an isolated pair of neutral K and Pb atoms, lowest electronic state found, relative to the separate atoms
functional: scalar-relativistic LDA
remark: not checked against measurements; lacks spin-orbit coupling, which matters here
V(r = 1 Å): 185.8 eV
V(r = 1.1 Å): 125.1 eV
V(r = 1.2 Å): 85.47 eV
V(r = 1.3 Å): 58.82 eV
V(r = 1.4 Å): 40.64 eV
V(r = 1.5 Å): 28.12 eV

Ti–Ir pair (neutral atoms, isolated), lowest electronic state found, relative to the separated-atom limit
functional: scalar-relativistic ωB97M-V
remark: not checked against measurements
V(r = 0.7 Å): 679.6 eV
V(r = 0.8 Å): 386.5 eV
V(r = 0.9 Å): 224.8 eV

Al–Rh pair (neutral atoms, isolated), lowest electronic state found, relative to the separated-atom limit
functional: scalar-relativistic Hartree-Fock
remark: not checked against measurements
V(r = 0.5 Å): 1114.6 eV
V(r = 0.6 Å): 635.0 eV
V(r = 0.7 Å): 384.8 eV
V(r = 0.8 Å): 242.1 eV
V(r = 0.9 Å): 154.4 eV
V(r = 1 Å): 97.90 eV

Cs–Tl pair (neutral atoms, isolated), lowest electronic state found, relative to the separated-atom limit
functional: scalar-relativistic LDA
remark: not checked against measurements
V(r = 0.9 Å): 593.6 eV
V(r = 1 Å): 376.7 eV
V(r = 1.1 Å): 243.0 eV

Sc–Hg pair (neutral atoms, isolated), lowest electronic state found, relative to the separated-atom limit
functional: scalar-relativistic Hartree-Fock
remark: not checked against measurements
V(r = 0.3 Å): 9506.6 eV
V(r = 0.35 Å): 6385.2 eV
V(r = 0.4 Å): 4394.1 eV
V(r = 0.45 Å): 3103.9 eV
V(r = 0.5 Å): 2256.8 eV
V(r = 0.6 Å): 1270.9 eV

B–W pair (neutral atoms, isolated), lowest electronic state found, relative to the separated-atom limit
functional: scalar-relativistic r2SCAN
remark: not checked against measurements
V(r = 0.15 Å): 10803.9 eV
V(r = 0.2 Å): 5945.6 eV
V(r = 0.25 Å): 3613.6 eV
V(r = 0.3 Å): 2356.6 eV
V(r = 0.35 Å): 1598.9 eV
V(r = 0.4 Å): 1111.6 eV

Ru–Tl pair (neutral atoms, isolated), lowest electronic state found, relative to the separated-atom limit
functional: scalar-relativistic Hartree-Fock
remark: not checked against measurements
V(r = 0.9 Å): 463.4 eV
V(r = 1 Å): 292.6 eV

B–Fe pair (neutral atoms, isolated), lowest electronic state found, relative to the separated-atom limit
functional: scalar-relativistic Hartree-Fock
remark: not checked against measurements
V(r = 0.8 Å): 53.93 eV
V(r = 0.9 Å): 32.76 eV
V(r = 1 Å): 20.08 eV
V(r = 1.1 Å): 12.80 eV
V(r = 1.2 Å): 8.374 eV
V(r = 1.3 Å): 5.483 eV